Zn3Al5 (space group R-3m) by hybrid DFT (HSE06) => bulk modulus 80 GPa